formation of SiH₃* and H* from SiH₄* on the Co/Si-terminated CoSi(100) slab at an initial coverage of 13.7 Si* per nm², 1.17 nm² of surface per periodic cell / rev-vdW-DF2 (remark: this method missed its lab check on clean surfaces' barriers) / Ea from the adsorbed reactant 0.68 eV / reverse reaction barrier with respect to separately adsorbed products 1.68 eV / transition-state energy referenced to the vapor-phase reactant 0.41 eV
hydroxylated m-HfO₂(1̄11) (2.3 terminal OH and 2.3 μ-OH per nm²), band of the Hf-O stretch of OH bonded to two Hf (the lower in wavenumber of 2 such; one mode per cell) at the reacting site before the step O-HfCl3* + H2O → O-HfCl2(OH)* + HCl (earlier: HfCl4 binds at O-H and loses Cl as HCl), cell covering 1.3 square nanometres / rev-vdW-DF2 (remark: not checked against measurements; less sure, as it couples to atoms that were held) / absolute IR intensity A per cell (E-field perpendicular to the surface) 5.3 km/mol
initially clean Ge(100)-p(2×2) (asymmetric dimers) with 1.6 O/nm² added, recoil ejection of Ge from the surface, kick along the outward normal to Ge, 3 Ge-Ge and 2 Ge-O bonds to the surface, 0.82 Å below the highest atom, 1.28 nm² cell at 0 K / RPBE on r2SCAN geometries (remark: the same calculation in r2SCAN missed its lab check on differences between elements' cohesive energies) / ΔE for removal of neutral Ge to infinity (all atoms frozen) 6.43 eV
adsorbate-free amorphous Al₂O₃, etch step NF3(g) → 2 F (each on 1 Al) + NF (on 2 Al and 2 O), with the surface's Al-O formed, and Al-O parted (NF3 breaking its N-F bond), computational cell spanning 1.11 nm² in the surface plane / r2SCAN+rVV10 (remark: one patch of a glass that a learned potential made) / Δμ⊥ per cell (initial surface → adsorbed products, outward positive) -0.28 e Å
rhombohedral lanthanum aluminium oxide, point defect Ca(La), N↑ − N↓ equivalent to 2 μB at q = +1 and 1 μB at q = 0 / DD-r2SCAN (remark: from an extrapolated curve; such values missed their lab check) / energy released on relaxing charge state +1 from the equilibrium geometry of charge state 0 to its own 0.90 eV / Huang-Rhys parameter for charge state +1, from the relaxed geometry of charge state 0 24
reaction Ru(EtCp)(dmpd)* → Ru(EtCp)* + dmpd* on Ru(0001) precovered with 3.8 NH per nm², 1.59 nm² cell, dmpd: 2,4-dimethylpentadienyl / RPBE//rev-vdW-DF2 (remark: the barrier may be too high, as the path starts above the reactants' lowest state; the path may rise further; only an estimate, as no saddle converged) / transition-state energy referenced to the vapor-phase reactant 3.61 eV
wurtzite gallium mononitride, Li(Ga)–Si(Ga), charge 0, spin 1/2, about Cs symmetry, nucleus: Ga with 4 N at 1.95 Å, 4.37 Å from the atom with the most spin, mean of 2 alike / DD-PBE0 on HSE06 geometries (remark: the isotropic part lacks core polarization) / A_iso(⁶⁹Ga) -7.33 MHz / Ga-69 dipolar hyperfine constant A_dip (A∥ = A_iso + 2A_dip) 0.89 MHz
α-cristobalite SiO₂(101) slab with 4.9 single Si–OH groups per square nanometer of surface, reaction O-W(NtBu)2(NMe2)* + NH2 → O-W(NtBu)2(NMeCH2)* + NH3 (hydrogen abstraction by a radical; following O-H* + W(NtBu)2(NMe2)2 → O-W(NtBu)2(NMe2)* + HNMe2; the grafted W is bonded to one O of the surface), calculated in a cell of 1.63 square nanometers / RPBE//r2SCAN+rVV10 (remark: not checked against measurements) / overall reaction energy ΔE (isolated reactants → isolated products) -0.92 eV / ΔE_rxn from separated reactants to products still adsorbed on the surface -0.79 eV / desorption energy of the gas-phase product -0.13 eV